At the r²SCAN level, Nb<sub>3</sub>Rh<sub>2</sub>V<sub>3</sub> (Pmm2, No. 25) shows a hyperbolic spectral bandwidth Δ(ħω) of 0.00 eV and a mean imaginary part of the interband dielectric function from 800 to 2500 nm of 71.

At the r2SCAN+rVV10 level, RbHoGeS₃ (P2₁/m) shows a m*<sub>DOS</sub> (electrons) of 1.7 m0, an electron effective density of states (Nc) at room temperature of 5.8e+19 per cm³, a ΔE to next CB of 0.77 eV, a hole mass of 0.99 m0, a hole density-of-states effective mass of 4.2 m0 and an effective valence band density of states (300 K) of 2.2e+20 per cm³.

At the r2SCAN+rVV10 level, BrPrS (P2<sub>1</sub>/c, No. 14) shows a valence-band separation E<sub>v1</sub> − E<sub>v2</sub> of 0.00 eV.

At the r2SCAN+rVV10 level, ordered K<sub>0.4</sub>Li<sub>0.6</sub>I (C2/m, No. 12) shows an electric field gradient (EFG) V<sub>zz</sub> at potassium nuclei of 0.21 ×10²¹ V/m², a K-site field-gradient asymmetry parameter of 0.51, a K quadrupolar coupling constant C<sub>Q</sub> (absolute value) of 0.301 MHz and a position of the highest-frequency peak in the potassium NQR spectrum of 0.157 MHz.

At the r²SCAN level, ordered Ba<sub>0.5</sub>Sr<sub>0.5</sub> (P2<sub>1</sub>/m, No. 11) shows a shear modulus of 6.5 GPa, a modulus of elasticity of 16.1 GPa, a Poisson's ratio ν of 0.23, a density of 3.06 g/cm^3, an inverse volume compressibility of 9.9 GPa and a universal anisotropy index A^U of 2.2.

At the r²SCAN level, Au4InSn5 (Immm) shows a ⟨q<sub>Bader</sub>⟩(Au) of -0.93 e, a ⟨q<sub>Bader</sub>⟩(In) of 0.69 e and a ⟨q<sub>Bader</sub>⟩(Sn) of 0.61 e.

At the r²SCAN level, Au<sub>2</sub>Ga<sub>2</sub>La (P4/nmm, No. 129) shows a formation energy per atom of -0.76 eV/atom.

According to r²SCAN, Pt<sub>4</sub>Y<sub>2</sub>Zn<sub>5</sub> (Fmmm, No. 69) has a product of resistivity and electron mean free path along the least favourable axis of 42.9 ×10⁻¹⁶ Ω m².

According to r²SCAN, LaPtZnGa2 (Imm2) has a number of electrons in occupied 3d states per Zn atom of 9.9, a Zn 3d-band center vs. E<sub>F</sub> (occupied states) of -7.31 eV, a number of electrons in occupied 4s states per Ga atom of 1.2, a Ga 4s-band center vs. E<sub>F</sub> (occupied states) of -6.57 eV, a number of electrons in occupied 4p states per Ga atom of 2.4 and a Ga 4p-band center vs. E<sub>F</sub> (occupied states) of -2.96 eV.

According to r²SCAN, In<sub>4</sub>NiYb (Cmcm, No. 63) has an interband ε<sub>2</sub> at 0.5 eV of 105, an interband ε<sub>2</sub> at 0.75 eV of 54, an interband ε<sub>2</sub> at 1 eV of 40, an interband ε<sub>2</sub> at 1.25 eV of 38, an interband ε<sub>2</sub> at 1.5 eV of 32 and an interband ε<sub>2</sub> at 2 eV of 26.

According to HSE06, CoO<sub>6</sub>PtTe (P4<sub>2</sub>nm, No. 102) has a calculated energy band gap of 1.68 eV.

At the r²SCAN level, Ba<sub>5</sub>FO<sub>15</sub>Re<sub>3</sub> (P6<sub>3</sub>cm, No. 185) shows an electric field gradient (EFG) V<sub>zz</sub> at rhenium nuclei of 44.4 ×10²¹ V/m², a Re-site field-gradient asymmetry parameter of 0.03, a Re quadrupolar coupling constant C<sub>Q</sub> (absolute value) of 2083 MHz, a position of the highest-frequency peak in the rhenium NQR spectrum of 625 MHz, an electric field gradient (EFG) V<sub>zz</sub> at fluorine nuclei of -0.90 ×10²¹ V/m² and a F-site field-gradient asymmetry parameter of 0.00.

According to r²SCAN, Cu5GaP (P4/mmm) has a wavelength at the reflectance minimum of 440 nm and a reflectance at the dip of 39 %.

At the r²SCAN level, Mn6RuRh (P4/mmm) shows a reflectivity at 450 nm of 56 %, a reflectivity at 550 nm of 57 %, a reflectivity at 633 nm of 56 % and a reflectivity at 650 nm of 56 %.

At the r2SCAN+U level, lepidocrocite (FeO2H) (Cmcm) shows an electric field gradient (EFG) V<sub>zz</sub> at iron nuclei of -2.76 ×10²¹ V/m², a Fe-site field-gradient asymmetry parameter of 0.77, an electric field gradient (EFG) V<sub>zz</sub> at hydrogen nuclei of 0.35 ×10²¹ V/m², a H-site field-gradient asymmetry parameter of 0.17, a H quadrupolar coupling constant C<sub>Q</sub> (absolute value) of 0.024 MHz and a position of the highest-frequency peak in the hydrogen NQR spectrum of 0.019 MHz.

According to r2SCAN+rVV10, GdRhCl6 (C2) has an average electron effective mass of 2.70 m0.

According to r²SCAN, Bi<sub>2</sub>O<sub>4</sub>Zn (C2/m, No. 12) has a hole density-of-states effective mass of 1.1 m0, an effective valence band density of states (300 K) of 2.9e+19 per cm³ and a valence-band separation E<sub>v1</sub> − E<sub>v2</sub> of 0.58 eV.

According to r²SCAN, AlAmBa<sub>2</sub>O<sub>5</sub> (P2<sub>1</sub>, No. 4) has an energy separation between the spin-up and spin-down valence band maxima of 2.78 eV and a width of the fully spin-polarized energy window above the CBM of 1.32 eV.

At the r²SCAN level, TiPdCd (P4/nmm) shows a ⟨q<sub>Bader</sub>⟩(Ti) of 0.90 e, a ⟨q<sub>Bader</sub>⟩(Pd) of -1.01 e and a ⟨q<sub>Bader</sub>⟩(Cd) of 0.15 e.

According to r²SCAN, lithium hexafluorogallate (Pna2<sub>1</sub>, No. 33) has a B<sub>0</sub> of 64 GPa.

According to r2SCAN+rVV10, Cl<sub>12</sub>CuMg<sub>5</sub> (C2/m, No. 12) has a V/N of 21.9 Å^3/atom.

According to r2SCAN shifted to the HSE06 gap, Al<sub>2</sub>CrGaS<sub>6</sub> (C2/c, No. 15) has a static refractive index n(0) of 2.56, an electronic part of the relative permittivity (ε<sub>el</sub>) of 6.57, a RI at 589 nm of 2.78, a long-wavelength refractive-index anisotropy of 0.070, a birefringence Δn at 589 nm of 0.077 and a photon energy hν at the 1 per micron onset of direct absorption of 2.45 eV.

At the HSE06 level, Cs₄Na₂BiAs (P6̄m2) shows a calculated energy band gap of 0.68 eV.

At the r2SCAN+rVV10 level, tellurium (R-3m, No. 166) shows a shortest Te–Te distance of 3.17 Å.

According to r²SCAN, As<sub>2</sub>CsO<sub>8</sub>Sb (P-3, No. 147) has a valence-band separation E<sub>v1</sub> − E<sub>v2</sub> of 0.00 eV.

According to r²SCAN, BaCu3Si2 (C2/m) has a ħω_p (intraband, unscreened) of 3.69 eV, a smallest eigenvalue of the unscreened plasma frequency tensor of 2.97 eV, a ħω of the lowest plasmon of 12.16 eV, a −Re(ε)/Im(ε) at a wavelength of 633 nm of 0.20, a solar absorptance at zero transmittance of 46 % and a visible light transmittance of a 10 nm film of 37 %.

At the r2SCAN + SOC level, C11H13BrN2O (P21) shows an energy separation of the spin-split valence bands of 0.00 meV and a conduction band spin-splitting energy of 2 meV.

At the r²SCAN level, NbNi<sub>6</sub>Zn (P4/mmm, No. 123) shows an interband ε<sub>2</sub> at 0.5 eV of 31, an interband ε<sub>2</sub> at 0.75 eV of 45, an interband ε<sub>2</sub> at 1 eV of 63, an interband ε<sub>2</sub> at 1.25 eV of 55, an interband ε<sub>2</sub> at 1.5 eV of 53 and an interband ε<sub>2</sub> at 2 eV of 35.

According to r2SCAN shifted to the HSE06 gap, Ba<sub>2</sub>O<sub>6</sub>PbZr (Fm-3m, No. 225) has a static refractive index n(0) of 2.07, an electronic part of the relative permittivity (ε<sub>el</sub>) of 4.30, a RI at 589 nm of 2.13, an Abbe no. of 28, a photon energy hν at the 1 per micron onset of direct absorption of 4.65 eV and a calculated absorption onset relative to the band gap of 0.81 eV.

According to r²SCAN, the 121Sb Mössbauer spectrum of Hf3Ti3NiSb2 (P-62m) has an antimony isomer shift referenced to InSb of 2.04 mm/s, a Mössbauer quadrupole coupling of antimony of -2.63 mm/s, an electric field gradient (EFG) V<sub>zz</sub> at antimony nuclei of 5.99 ×10²¹ V/m² and a Sb-site field-gradient asymmetry parameter of 0.18.

According to r²SCAN, Ca2Pd2Cd (Immm) has an interband ε<sub>2</sub> at 3 eV of 6.2 and an interband ε<sub>2</sub> at 5 eV of 3.8.

According to r2SCAN+rVV10, Cu<sub>2</sub>HgSe<sub>3</sub>SnTe (Cm, No. 8) has a solar absorptance at zero transmittance of 66 %, a visible light transmittance of a 10 nm film of 50 %, a hyperbolic spectral bandwidth Δ(ħω) of 0.00 eV and a mean imaginary part of the interband dielectric function from 800 to 2500 nm of 7.6.